DFT results

When gaseous LaEtCl (name: chloro(ethyl)lanthanum) is calculated with ωB97M-V//ωB97X-D3(BJ) (remark: not checked against measurements), the adiabatic ionization potential is 5.18 eV.
When a Zn atom (bonded to 4 O; 3.99 Å from the defect) at an O vacancy holding one H (charge -1; as H on metal; the missing O was bonded to 2 In and 2 Ga; nearest metals In at 1.5 Å, Zn at 1.7 Å, In at 2.3 Å, Ga at 2.8 Å and Ga at 3.7 Å) in a-In–Ga–Zn–O with cation ratio In:Ga:Zn = 4:2:3 is calculated with LAK on r2SCAN geometries (remark: such values missed their lab check; a learned potential made the glass; metals trap two of the electrons, and in HSE06 such forms are almost never as stable as charge +1), the ⁶⁷Zn C_Q is 24.9 MHz.
When a Zn atom (neighbours O at 1.88, 1.92 and 2.03 Å; H at 1.72 Å; nearest metal Zn at 2.69 Å; 1.72 Å from the defect) at an O vacancy holding two H (charge +1; as two H on metals; the missing O was bonded to 4 Zn; nearest metals Zn at 1.8 Å, Zn at 2.1 Å, Zn at 2.5 Å, Zn at 2.8 Å and Ga at 3.4 Å) in a-In–Ga–Zn–O with cation ratio In:Ga:Zn = 1:3:6 is calculated with HSE06 on r2SCAN geometries (remark: a learned potential made the glass; the structure isn't a minimum in HSE06; the isotropic part lacks core polarization; this form is never the stable one in HSE06), the zinc-67 isotropic hyperfine constant is -28.4 MHz, the principal ⁶⁷Zn hyperfine coupling constant of smallest magnitude is -19.0 MHz, the intermediate-magnitude ⁶⁷Zn A-tensor principal component is -30.1 MHz and the largest-magnitude principal value of the ⁶⁷Zn hyperfine tensor is -36.0 MHz.
We ran r2SCAN+rVV10 on Mo(CO)6 adsorbed on a full inhibitor layer of acetylacetone (enol) (bound by Hacac + OH* → C5H7O2* + H2O; 3.6 per nm²) on amorphous Al<sub>2</sub>O<sub>3</sub> film surface with an areal OH density of 7.2/nm² (1.11 nm² periodic slab model) (remark: one patch of a glass that a learned potential made; the slab has a lower form) and found that its minimum O(molecule)–H(surface) distance is 2.35 angstrom, its vertical distance of the precursor's Mo above the undisturbed layer's highest heavy atom is 1.6 angstrom and its Bader charge of the adsorbate is -0.03 e.
When the gas-phase reaction Ru(MeCp)(dmpd) + H2 → Ru(MeCp)H + Hdmpd (dmpd: 2,4-dimethylpentadienyl) is calculated with PBE0-D3(BJ) (remark: not checked against measurements; the saddle lies below the separated products; oxidative addition wasn't searched), the single-step enthalpy of the transition state relative to separated reactants at 298 K is 168.7 kJ mol⁻¹ and the entropy of activation at 298 K and 1 bar (elementary step, from separated reactants) is -116 J/(mol K).
When H2 adsorbed on amorphous HfO2 with 6.7 OH per nm², carrying the product of MoF6 → MoF5* + F* (with one of the surface's O pulled off it and onto the Mo in the product's settled form) (1.19 nm² cell) is calculated with rev-vdW-DF2//r2SCAN+rVV10 (remark: not checked against measurements; one patch of a glass that a learned potential made; the precursor's own reaction is doubtful), the E<sub>ads</sub> of the molecule (negative = bound) is -0.06 eV.
We ran ωB97M-V//ωB97X-D3(BJ) on gaseous Ni(OH)(Me-amd) (name: (N,N'-dimethylacetamidinato)(hydroxo)nickel) (remark: a ground state's spin is unsure) and found that its cation relaxation energy (E<sub>relaxed</sub> − E<sub>neutral</sub> geometry) is -0.22 eV.
When H2O adsorbed on a full inhibitor layer of butylphosphonic acid (bound by BuPO3H2 + OH* → PC4H10O3* + H2O; 4.5 per nm²) on hydroxylated m-ZrO<sub>2</sub>(-111) with 4.5 bridging OH/nm² (10 Pa gas pressure, 1.33 nm² cell) is calculated with transition-state theory on rev-vdW-DF2//r2SCAN+rVV10 (remark: r2SCAN+rVV10 missed its lab check on layers' densities and losses; the reference surface relaxed to a lower form), the log10 of the fractional coverage of physisorbed or chemisorbed intact molecules in equilibrium with the gas at 250 °C, not counting reactions is -7.8.
When the reaction Si-H + HF → Si-F + H2 of one molecule with one Si-H bond in hydrogenated a-SiC containing 42 atom % H (Si<sub>40</sub>C<sub>44</sub>H<sub>60</sub> supercell) (for the bond with the lowest-lying transition state identified) is calculated with PBE0-D3(BJ) on r2SCAN+rVV10 geometries (remark: barely checked against measurements; the glass is a bond-switching model; probably about 0.2 eV too low, to judge by coupled cluster on molecules), the energy barrier relative to the most stable pre-reaction complex at the bond is 1.28 eV.
We ran HSE06-D3(BJ)//r2SCAN+rVV10 with a ωB97M-V cluster correction on the etch step (*Si)(*SiH)2Si(OH) + H2O(g) + H2O(g) → (*Si)(*SiH)Si(OH)2 + *SiH2 + H2O(g) (H2O breaking the Si-Si chain bond, with a second H2O as the proton's relay) on H-Si(110) surface with each top Si atom singly terminated (lateral cell size: 1.25 nm²) (remark: r2SCAN+rVV10 missed its lab check on barriers; a lower path may exist) and found that its forward barrier from the adsorbed state is 2.52 eV, its transition state energy E<sub>TS</sub> referenced to the free reactants is 1.77 eV and its E<sub>a</sub>,rev (from adsorbed products) is 1.91 eV.
We ran r2SCAN on interstitial H in amorphous InGaZnO4 of low density (5.24 g/cm³) (mean over O sites bonded to 3 In + 1 Ga) (remark: a learned potential made the glass; not checked against measurements) and found that its energy relative to the mean O site, charge state +1 is 0.26 eV.
When an oxygen divacancy (V<sub>O</sub>–V<sub>O</sub>) in alpha-quartz germanium dioxide in P3<sub>1</sub>21, #152 (charge -1, spin 1/2, about C2 symmetry, nucleus: Ge with 3 O at 1.80 to 1.82 Å, 2.74 Å from the atom with the most spin, mean of 2 alike) is calculated with HSE06 (remark: the isotropic part lacks core polarization), the ⁷³Ge principal hyperfine coupling constant of smallest magnitude is -416 MHz, the ⁷³Ge hyperfine principal value A<sub>2</sub> (ordered by magnitude) is -417 MHz and the principal ⁷³Ge HFCC of greatest magnitude is -435 MHz.
When a Ru atom (bonded to 4 O) of intact adsorbed RuO4 on O/TiN(111) (1 ML in bulk-continuation N sites, 1/3 of the O present as OH) (θ = 1.08 nm⁻²) is calculated with PBEsol ΔSCF on r2SCAN+rVV10 geometries (remark: not checked against measurements; an idealized termination; partly dissociated, with a bond stretched by over 18%; a bond of the surface opens; less sure for a transition metal in a compound), the work-function-corrected Ru 3d5/2 binding energy shift vs. Ru with 4 bonded O neighbours in RuO<sub>4</sub> vapour (Φ of the adsorbate-free surface added) is -9.84 eV.
We ran RPBE-D3//r2SCAN+rVV10 on iPrOH adsorbed on 4H-SiC(0001), with one OH on each top Si atom (molecular adsorption, coverage 1.02 nm⁻²) (remark: not checked against measurements; an idealized termination) and found that its adsorption energy E<sub>ads</sub> (negative = exothermic) is -0.47 eV.
When gaseous FCO⁺ (singlet, cation of: fluoroformyl radical) is calculated with ωB97X-D3(BJ), the ω_1 (harmonic, 4 modes in ascending order) is 594 cm^-1, the ω_2 (harmonic, 4 modes in ascending order) is 595 cm^-1, the ω_3 (harmonic, 4 modes in ascending order) is 1239 cm^-1 and the ω_4 (harmonic, 4 modes in ascending order) is 2542 cm^-1.
When the loss of NH<sub>2</sub> from BH<sub>2</sub>(NH<sub>2</sub>) to give BH<sub>2</sub> in the gas phase is calculated with PBE0-D3(BJ)//ωB97X-D3(BJ) (remark: not checked against measurements), the ΔE<sub>diss</sub>(0 K) is 5.95 eV.
We ran r2SCAN+rVV10//rev-vdW-DF2 on CCC on Si-terminated Mo<sub>5</sub>Si<sub>3</sub>(110) (remark: the same calculation in rev-vdW-DF2 missed its lab check) and found that its ΔE<sub>form</sub> (ref. CH<sub>4</sub>(g) and H<sub>2</sub>(g)) is 5.53 eV.
We ran optB88-vdW//rev-vdW-DF2 on the reaction SiH2* → SiH* + H* on Si-terminated TiSi(210) (axes b < c < a) (remark: not checked against measurements) and found that its reaction energy with each species adsorbed separately is 0.26 eV.
When silicon-site erbium (Er<sub>Si</sub>) in zinc-blende Ge<sub>0.5</sub>Si<sub>0.5</sub> in F-43m, #216 (ordered approximant, charge state q = +1, with Er off-centering, 1 x 10^20 defects per cm³, electron–phonon scattering not included) is calculated with r2SCAN + T-matrix and Boltzmann transport (remark: this method missed its lab check on dopants that give free carriers; rough, as its electronic state depends on the k-points; the real, disordered material conducts heat much less well; sensitive to a small gap between the defect's levels), the mean phonon-defect scattering rate τ⁻¹ at 0.5 THz from the mass perturbation V<sub>M</sub> alone is 0.038 ns⁻¹, the mean phonon-defect scattering rate τ⁻¹ at 1 THz from the mass perturbation V<sub>M</sub> alone is 0.80 ns⁻¹, the mean phonon-defect scattering rate τ⁻¹ at 1.5 THz from the mass perturbation V<sub>M</sub> alone is 7.6 ns⁻¹, the mean phonon-defect scattering rate τ⁻¹ at 2 THz from the mass perturbation V<sub>M</sub> alone is 92 ns⁻¹, the mean phonon-defect scattering rate τ⁻¹ at 3 THz from the mass perturbation V<sub>M</sub> alone is 56 ns⁻¹ and the mean phonon-defect scattering rate τ⁻¹ at 4 THz from the mass perturbation V<sub>M</sub> alone is 34 ns⁻¹.
When the short-circuited Ru/wz-Al<sub>0.67</sub>Sc<sub>0.33</sub>N/Ru heterostructure with all layers (0001)-oriented (abrupt-interface single-domain model, film of 6 cation layers, zigzag-chain ordering of the minority cation, hcp Ru coherently strained to the film) is calculated with r2SCAN+rVV10 (remark: the same calculation in HSE06 missed its lab check; the film is so thin that its interfaces distort its middle), the E<sub>C</sub> − E<sub>F</sub> at the interface that the polarisation points away from is 1.28 eV, the electron barrier height for polarization directed toward the interface is 1.78 eV, the depth of the valence-band maximum below the electrode Fermi level (P away from the interface) is 1.96 eV and the p-type SBH (polarization into the interface) is 1.46 eV.
When a Zn atom (bonded to 4 O; 3.02 Å from the defect) at interstitial H (charge -1; as a hydroxyl; nearest metals Ga at 2.4 Å, Ga at 2.5 Å, In at 2.6 Å, Zn at 3.0 Å and In at 3.1 Å) in a-In–Ga–Zn–O with cation ratio In:Ga:Zn = 5:1:3 is calculated with LAK on r2SCAN geometries (remark: such values missed their lab check; a learned potential made the glass; it may ionize in a larger cell; metals trap two of the electrons, and in HSE06 such forms are almost never as stable as charge +1; includes a lasting rearrangement of the glass), the ⁶⁷Zn C_Q is 34.5 MHz.
We ran RPBE ΔSCF on r2SCAN+rVV10 geometries on a surface Mo atom (bonded to H and 10 Mo; level with the adsorbate-free surface's top heavy atom) beside reacted AlHMe2 (split into CH3Al (on Mo), H (on Mo) and CH3 (on Mo)) on clean Mo(110) (θ = 0.89 nm⁻²) (remark: its lab check passed, but had no case like this; other products may be lower) and found that its BE(Mo 3d5/2) relative to the Fermi edge with single-line experimental calibration is 227.73 eV and its Mo 3d5/2 CLS relative to the substrate component is -0.17 eV.
When a substitutional hafnium impurity (Hf<sub>C</sub>) in diamond (carbon) is calculated with DD-RSH-CAM (remark: spin-orbit coupling matters here, and is left out; less sure for a partly filled d or f shell), the (+/0) level relative to the valence band maximum is 0.70 eV and the (+/0) level's depth below the conduction band minimum is 4.86 eV.
We ran r2SCAN-D4//ωB97X-D3(BJ) on gaseous WCl4⁻ (quartet, anion of: tungsten tetrachloride) (remark: the doublet is spin-contaminated, so the true gap may differ much) and found that its doublet-state electronic energy with respect to the quartet state is 0.24 eV.
When the reaction N-H* + MoCl5 → N-MoCl4* + HCl on NH<sub>2</sub>-terminated α-cristobalite SiO<sub>2</sub>(101) (4.9 NH<sub>2</sub>/nm²) (1.63 nm² periodic slab model) is calculated with optB88-vdW//r2SCAN+rVV10 (remark: not checked against measurements; the slab has a lower form; the surface is metastable, as it has a lower form), the reaction energy from the separated reactants to the separated products is -0.48 eV and the net reaction energy with reactants and products at infinite separation and the surface annealed is -1.09 eV.
We ran r2SCAN-D4//ωB97X-D3(BJ) on the dipolar dissociation (DD) channel e⁻ + Rh(O)H → H⁻ + [RhO]⁺ + e⁻ (gas phase) (remark: not checked against measurements) and found that its reaction threshold energy from thermochemistry at 0 K is 10.86 eV.
When an isolated pair of neutral Ti and Hf atoms (lowest electronic state found, spin-unrestricted) is calculated with scalar-relativistic r2SCAN, the ⟨S²⟩ at 0.7 Å is 0.00, the ⟨S²⟩ at 0.8 Å is 2.01, the ⟨S²⟩ at 0.9 Å is 2.01, the ⟨S²⟩ at 1 Å is 2.01, the ⟨S²⟩ at 1.1 Å is 2.00 and the ⟨S²⟩ at 1.2 Å is 2.01.
We ran r2SCAN-D4//ωB97X-D3(BJ) on the dipolar dissociation (DD) channel e⁻ + MoClI → Cl⁻ + [MoI]⁺ + e⁻ (gas phase) (remark: not checked against measurements) and found that its reaction threshold energy from thermochemistry at 0 K is 8.16 eV.
We ran binary-encounter-Bethe (BEB) theory on Hartree-Fock orbitals with an ωB97M-V threshold on gaseous Zn(NMe2)2 (name: bis(dimethylamido)zinc) (remark: not checked against measurements) and found that its electron-impact ionization rate constant (Maxwellian EEDF, T<sub>e</sub> = 2 eV) is 1e-15 m³/s, its electron-impact ionization rate constant (Maxwellian EEDF, T<sub>e</sub> = 3 eV) is 5.7e-15 m³/s, its electron-impact ionization rate constant (Maxwellian EEDF, T<sub>e</sub> = 5 eV) is 2.9e-14 m³/s and its electron-impact ionization rate constant (Maxwellian EEDF, T<sub>e</sub> = 10 eV) is 1.3e-13 m³/s.
We ran harmonic transition-state theory on optB88-vdW//rev-vdW-DF2 on SiH<sub>4</sub>* + Cl* → SiH<sub>3</sub>* + HCl* over Rh(111) at an Cl precoverage of 6.0 per nm² (periodic surface cell of 1.01 square nanometres) (remark: the same calculation in rev-vdW-DF2 missed its lab check on clean surfaces' barriers; a bond is so stretched that an adsorbate may be little more than its pieces; an adsorbed state may be short-lived) and found that its common logarithm of the rate constant of the back reaction in s⁻¹ per site, at 300 °C and unit coverages is 6.9.
When an O atom (neighbours Zn at 2.06 Å (which has 5 O), In at 2.15 Å (5 O), In at 2.24 Å (6 O), In at 2.40 Å (5 O); 3.84 Å from the defect) at an O vacancy (charge 0; the missing O was bonded to 4 In; nearest metals In at 1.8 Å, In at 2.0 Å, In at 2.8 Å, In at 2.8 Å and In at 3.7 Å) in amorphous ternary oxide containing indium and zinc in a mole ratio of 5 to 1 is calculated with r2SCAN ΔSCF (remark: not checked against measurements; a learned potential made the glass; the structure isn't a minimum in HSE06; it may ionize in a larger cell; includes a lasting rearrangement of the glass), the O 1s XPS binding energy shift vs. the mean over O atoms in the defect-free film is -0.16 eV.
When an O atom (bonded to 4 In; to 3 In without the defect; 2.89 Å from the defect) at interstitial H (charge +1; as a hydroxyl; nearest metals In at 2.6 Å, In at 2.7 Å, In at 2.8 Å, In at 2.9 Å and In at 3.0 Å) in amorphous ternary oxide containing indium and gallium in a mole ratio of 3 to 1 is calculated with LAK on r2SCAN geometries (remark: such values missed their lab check; a learned potential made the glass; includes a lasting rearrangement of the glass), the ¹⁷O quadrupolar coupling constant C_Q is -3.37 MHz.